Calculated properties

PET-OMAD-S (machine-learned potential) gives tetragonal Ti2LaLiO6 [I-42m] (at 6 gigapascals) a V/N of 10.8 Å³/atom.

DFT (PBE) gives trigonal BiNaTeSe [P3m1] (ordered P3m1 structure with 67% unlike-atom pairs) a V/N of 39.7 Å³/atom.

DFT (PBE) predicts that hexagonal Co2Ge has a V/N of 11.6 Å³/atom.

MACE-MPA-0+D3(BJ) (machine-learned potential) gives ScInO3 [I4/mcm] a V/N of 12.9 Å³/atom.